{"formula": "BaMn(SeO4)2", "sg": "R-3, no. 148", "xc": "r²SCAN+U", "root-mean-square displacement of barium along the c axis at 298 K [Å]": 0.120, "root-mean-square displacement of barium perpendicular to the c axis at 298 K [Å]": 0.105, "root-mean-square displacement of manganese along the c axis at 298 K [Å]": 0.102, "root-mean-square displacement of manganese perpendicular to the c axis at 298 K [Å]": 0.095, "root-mean-square displacement of selenium along the c axis at 298 K [Å]": 0.098, "root-mean-square displacement of selenium perpendicular to the c axis at 298 K [Å]": 0.083}
{"formula": "CuCrSbO6", "sg": "P42nm", "xc": "r²SCAN+U", "root-mean-square displacement of oxygen along the c axis at 298 K [Å]": 0.064, "root-mean-square displacement of oxygen perpendicular to the c axis at 298 K [Å]": 0.077}
{"formula": "Ca2(C2O4)Cl2·2H2O", "sg": "C2/m, no. 12", "xc": "r²SCAN", "Cl a-axis RMS displacement at 298 K [Å]": 0.108, "root mean square displacement (RMSD) of Cl along the crystallographic b axis at 298 K [Å]": 0.116, "root-mean-square displacement of chlorine along the c axis at 298 K [Å]": 0.121}
{"formula": "monoclinic lithium metastannate", "xc": "r²SCAN", "O a-axis RMS displacement at 298 K [Å]": 0.082, "root mean square displacement (RMSD) of O along the crystallographic b axis at 298 K [Å]": 0.082, "root-mean-square displacement of oxygen along the c axis at 298 K [Å]": 0.084}
{"formula": "hexagonal trilithium antimonide", "sg": "P6_3/mmc, no. 194", "xc": "r²SCAN", "root-mean-square displacement of lithium along the c axis at 298 K [Å]": 0.188, "root-mean-square displacement of lithium perpendicular to the c axis at 298 K [Å]": 0.155, "root-mean-square displacement of antimony along the c axis at 298 K [Å]": 0.104, "root-mean-square displacement of antimony perpendicular to the c axis at 298 K [Å]": 0.096}
{"formula": "SrMn(PO4)2", "sg": "P-3, no. 147", "xc": "r²SCAN+U", "root-mean-square displacement of oxygen along the c axis at 298 K [Å]": 0.105, "root-mean-square displacement of oxygen perpendicular to the c axis at 298 K [Å]": 0.088}
{"formula": "Cd2GeSiP4", "sg": "I-4, no. 82", "xc": "r²SCAN", "root-mean-square displacement of phosphorus along the c axis at 298 K [Å]": 0.092, "root-mean-square displacement of phosphorus perpendicular to the c axis at 298 K [Å]": 0.087}
{"formula": "Na3TlBr6", "sg": "P2_1/c, no. 14", "xc": "r²SCAN+rVV10", "Br a-axis RMS displacement at 298 K [Å]": 0.176, "root mean square displacement (RMSD) of Br along the crystallographic b axis at 298 K [Å]": 0.167, "root-mean-square displacement of bromine along the c axis at 298 K [Å]": 0.184}
{"formula": "pseudolyonsite (copper(II) orthovanadate)", "xc": "r²SCAN", "O a-axis RMS displacement at 298 K [Å]": 0.087, "root mean square displacement (RMSD) of O along the crystallographic b axis at 298 K [Å]": 0.085, "root-mean-square displacement of oxygen along the c axis at 298 K [Å]": 0.103}
{"formula": "K2SrP2O6", "sg": "C2/m, no. 12", "xc": "r²SCAN", "K a-axis RMS displacement at 298 K [Å]": 0.117, "root mean square displacement (RMSD) of K along the crystallographic b axis at 298 K [Å]": 0.131, "root-mean-square displacement of potassium along the c axis at 298 K [Å]": 0.140, "Sr a-axis RMS displacement at 298 K [Å]": 0.085, "root mean square displacement (RMSD) of Sr along the crystallographic b axis at 298 K [Å]": 0.084, "root-mean-square displacement of strontium along the c axis at 298 K [Å]": 0.081}
{"formula": "Rb3Sn2(SO4)2Cl3", "sg": "C2/m, no. 12", "xc": "r²SCAN", "S a-axis RMS displacement at 298 K [Å]": 0.139, "root mean square displacement (RMSD) of S along the crystallographic b axis at 298 K [Å]": 0.114, "root-mean-square displacement of sulfur along the c axis at 298 K [Å]": 0.126, "Cl a-axis RMS displacement at 298 K [Å]": 0.231, "root mean square displacement (RMSD) of Cl along the crystallographic b axis at 298 K [Å]": 0.177, "root-mean-square displacement of chlorine along the c axis at 298 K [Å]": 0.168}
{"formula": "Sr3BiO3Cl3", "sg": "Pnma, no. 62", "xc": "r²SCAN", "O a-axis RMS displacement at 298 K [Å]": 0.105, "root mean square displacement (RMSD) of O along the crystallographic b axis at 298 K [Å]": 0.102, "root-mean-square displacement of oxygen along the c axis at 298 K [Å]": 0.127, "Cl a-axis RMS displacement at 298 K [Å]": 0.141, "root mean square displacement (RMSD) of Cl along the crystallographic b axis at 298 K [Å]": 0.146, "root-mean-square displacement of chlorine along the c axis at 298 K [Å]": 0.136}
{"formula": "YAlSe3", "sg": "Pm, no. 6", "xc": "r²SCAN+rVV10", "Se a-axis RMS displacement at 298 K [Å]": 0.132, "root mean square displacement (RMSD) of Se along the crystallographic b axis at 298 K [Å]": 0.102, "root-mean-square displacement of selenium along the c axis at 298 K [Å]": 0.122}
{"formula": "Sr2Ca2BiSbO", "sg": "I4mm, no. 107", "xc": "r²SCAN+rVV10", "root-mean-square displacement of antimony along the c axis at 298 K [Å]": 0.089, "root-mean-square displacement of antimony perpendicular to the c axis at 298 K [Å]": 0.089, "root-mean-square displacement of oxygen along the c axis at 298 K [Å]": 0.132, "root-mean-square displacement of oxygen perpendicular to the c axis at 298 K [Å]": 0.086}
{"formula": "SrZnAsF", "sg": "P4/nmm", "xc": "r²SCAN", "root-mean-square displacement of fluorine along the c axis at 298 K [Å]": 0.107, "root-mean-square displacement of fluorine perpendicular to the c axis at 298 K [Å]": 0.100}
{"formula": "NiSb2O4", "sg": "P42/mbc", "xc": "r²SCAN+U", "root-mean-square displacement of nickel along the c axis at 298 K [Å]": 0.075, "root-mean-square displacement of nickel perpendicular to the c axis at 298 K [Å]": 0.097, "root-mean-square displacement of antimony along the c axis at 298 K [Å]": 0.096, "root-mean-square displacement of antimony perpendicular to the c axis at 298 K [Å]": 0.100, "root-mean-square displacement of oxygen along the c axis at 298 K [Å]": 0.090, "root-mean-square displacement of oxygen perpendicular to the c axis at 298 K [Å]": 0.124}
{"formula": "CsP4N7", "sg": "Pnma, no. 62", "xc": "r²SCAN", "Cs a-axis RMS displacement at 298 K [Å]": 0.085, "root mean square displacement (RMSD) of Cs along the crystallographic b axis at 298 K [Å]": 0.082, "root-mean-square displacement of cesium along the c axis at 298 K [Å]": 0.088, "P a-axis RMS displacement at 298 K [Å]": 0.053, "root mean square displacement (RMSD) of P along the crystallographic b axis at 298 K [Å]": 0.052, "root-mean-square displacement of phosphorus along the c axis at 298 K [Å]": 0.051}
{"formula": "Ba2Ni2ClF7", "sg": "P2_1/m, no. 11", "xc": "r²SCAN+U", "Cl a-axis RMS displacement at 298 K [Å]": 0.116, "root mean square displacement (RMSD) of Cl along the crystallographic b axis at 298 K [Å]": 0.105, "root-mean-square displacement of chlorine along the c axis at 298 K [Å]": 0.095, "F a-axis RMS displacement at 298 K [Å]": 0.121, "root mean square displacement (RMSD) of F along the crystallographic b axis at 298 K [Å]": 0.116, "root-mean-square displacement of fluorine along the c axis at 298 K [Å]": 0.109}
{"formula": "NaBa3RuO6", "sg": "R-3c, no. 167", "xc": "r²SCAN", "root-mean-square displacement of oxygen along the c axis at 298 K [Å]": 0.086, "root-mean-square displacement of oxygen perpendicular to the c axis at 298 K [Å]": 0.090}
{"formula": "GaSb3(PO4)6", "sg": "R3, no. 146", "xc": "r²SCAN", "root-mean-square displacement of gallium along the c axis at 298 K [Å]": 0.067, "root-mean-square displacement of gallium perpendicular to the c axis at 298 K [Å]": 0.069, "root-mean-square displacement of antimony along the c axis at 298 K [Å]": 0.061, "root-mean-square displacement of antimony perpendicular to the c axis at 298 K [Å]": 0.060, "root-mean-square displacement of phosphorus along the c axis at 298 K [Å]": 0.069, "root-mean-square displacement of phosphorus perpendicular to the c axis at 298 K [Å]": 0.065}
{"formula": "ZrGa2", "sg": "Cmmm, no. 65", "xc": "r²SCAN", "Zr a-axis RMS displacement at 298 K [Å]": 0.066, "root mean square displacement (RMSD) of Zr along the crystallographic b axis at 298 K [Å]": 0.065, "root-mean-square displacement of zirconium along the c axis at 298 K [Å]": 0.068, "Ga a-axis RMS displacement at 298 K [Å]": 0.084, "root mean square displacement (RMSD) of Ga along the crystallographic b axis at 298 K [Å]": 0.088, "root-mean-square displacement of gallium along the c axis at 298 K [Å]": 0.085}
{"formula": "titanium monoarsenide", "sg": "P6_3/mmc, no. 194", "xc": "r²SCAN", "root-mean-square displacement of titanium along the c axis at 298 K [Å]": 0.066, "root-mean-square displacement of titanium perpendicular to the c axis at 298 K [Å]": 0.078, "root-mean-square displacement of arsenic along the c axis at 298 K [Å]": 0.068, "root-mean-square displacement of arsenic perpendicular to the c axis at 298 K [Å]": 0.066}
{"formula": "Ca2MgAsP", "sg": "Cmc2_1, no. 36", "xc": "r²SCAN", "As a-axis RMS displacement at 298 K [Å]": 0.085, "root mean square displacement (RMSD) of As along the crystallographic b axis at 298 K [Å]": 0.092, "root-mean-square displacement of arsenic along the c axis at 298 K [Å]": 0.087, "P a-axis RMS displacement at 298 K [Å]": 0.079, "root mean square displacement (RMSD) of P along the crystallographic b axis at 298 K [Å]": 0.093, "root-mean-square displacement of phosphorus along the c axis at 298 K [Å]": 0.110}
{"formula": "Ca2Ni3O8", "sg": "C2/m", "xc": "r²SCAN+U", "O a-axis RMS displacement at 298 K [Å]": 0.076, "root mean square displacement (RMSD) of O along the crystallographic b axis at 298 K [Å]": 0.075, "root-mean-square displacement of oxygen along the c axis at 298 K [Å]": 0.074}
{"formula": "Ag2SnCl6", "sg": "R-3", "xc": "r²SCAN+rVV10", "root-mean-square displacement of silver along the c axis at 298 K [Å]": 0.307, "root-mean-square displacement of silver perpendicular to the c axis at 298 K [Å]": 0.152, "root-mean-square displacement of tin along the c axis at 298 K [Å]": 0.137, "root-mean-square displacement of tin perpendicular to the c axis at 298 K [Å]": 0.118, "root-mean-square displacement of chlorine along the c axis at 298 K [Å]": 0.161, "root-mean-square displacement of chlorine perpendicular to the c axis at 298 K [Å]": 0.150}
{"formula": "SmRhSn", "sg": "P-62m, no. 189", "xc": "r²SCAN", "root-mean-square displacement of samarium along the c axis at 298 K [Å]": 0.090, "root-mean-square displacement of samarium perpendicular to the c axis at 298 K [Å]": 0.090, "root-mean-square displacement of rhodium along the c axis at 298 K [Å]": 0.104, "root-mean-square displacement of rhodium perpendicular to the c axis at 298 K [Å]": 0.090, "root-mean-square displacement of tin along the c axis at 298 K [Å]": 0.095, "root-mean-square displacement of tin perpendicular to the c axis at 298 K [Å]": 0.086}
{"formula": "SrLaCoO4", "sg": "I4mm, no. 107", "xc": "r²SCAN+U", "root-mean-square displacement of oxygen along the c axis at 298 K [Å]": 0.078, "root-mean-square displacement of oxygen perpendicular to the c axis at 298 K [Å]": 0.079}
{"formula": "Sr4(CN2)N2", "sg": "Pnma, no. 62", "xc": "r²SCAN", "N a-axis RMS displacement at 298 K [Å]": 0.113, "root mean square displacement (RMSD) of N along the crystallographic b axis at 298 K [Å]": 0.134, "root-mean-square displacement of nitrogen along the c axis at 298 K [Å]": 0.140}
{"formula": "SnBrCl", "sg": "Pnma, no. 62", "xc": "r²SCAN+rVV10", "Cl a-axis RMS displacement at 298 K [Å]": 0.134, "root mean square displacement (RMSD) of Cl along the crystallographic b axis at 298 K [Å]": 0.161, "root-mean-square displacement of chlorine along the c axis at 298 K [Å]": 0.142}
{"formula": "La3B2N4", "sg": "Immm, no. 71", "xc": "r²SCAN", "La a-axis RMS displacement at 298 K [Å]": 0.067, "root mean square displacement (RMSD) of La along the crystallographic b axis at 298 K [Å]": 0.065, "root-mean-square displacement of lanthanum along the c axis at 298 K [Å]": 0.064, "B a-axis RMS displacement at 298 K [Å]": 0.076, "root mean square displacement (RMSD) of B along the crystallographic b axis at 298 K [Å]": 0.064, "root-mean-square displacement of boron along the c axis at 298 K [Å]": 0.066}
{"formula": "Tl2MnF5·H2O", "sg": "Cmcm, no. 63", "xc": "r²SCAN+U+rVV10", "O a-axis RMS displacement at 298 K [Å]": 0.193, "root mean square displacement (RMSD) of O along the crystallographic b axis at 298 K [Å]": 0.148, "root-mean-square displacement of oxygen along the c axis at 298 K [Å]": 0.145, "H a-axis RMS displacement at 298 K [Å]": 0.212, "root mean square displacement (RMSD) of H along the crystallographic b axis at 298 K [Å]": 0.193, "root-mean-square displacement of hydrogen along the c axis at 298 K [Å]": 0.173}
{"formula": "SrCaAl4O8", "sg": "Imm2, no. 44", "xc": "r²SCAN", "Al a-axis RMS displacement at 298 K [Å]": 0.074, "root mean square displacement (RMSD) of Al along the crystallographic b axis at 298 K [Å]": 0.068, "root-mean-square displacement of aluminum along the c axis at 298 K [Å]": 0.070, "O a-axis RMS displacement at 298 K [Å]": 0.098, "root mean square displacement (RMSD) of O along the crystallographic b axis at 298 K [Å]": 0.094, "root-mean-square displacement of oxygen along the c axis at 298 K [Å]": 0.090}